Simulation summary

Crystal	System	Functional	Remark	Average bond length for the stretching mode [Å]
H:Si(001)-2×1	band of the Ge-B stretch of BH2 bonded to Ge and Si (mixed with the twist of BH2 bonded to Ge and Si; one mode per cell) at the reacting site after the step BH3(g) + H* → BH2* + H2(g) (at a surface Ge atom next to Si), simulation cell of 2.4 nm²	rev-vdW-DF2	the product may have lower forms	1.979
a-SiO2 terminated by OH at an areal density of 4.1 nm⁻²	band of the O-H stretch of hydrogen-bonded OH bonded to Si (2 modes per cell) at the reacting site before the step O-H* + O-MoOCl3* → (O)2MoOCl2* + HCl (earlier: MoOCl4 binds at O-H and loses Cl as HCl), simulation cell of 1.5 nm²	rev-vdW-DF2	one small patch, and a learned potential made the glass	0.982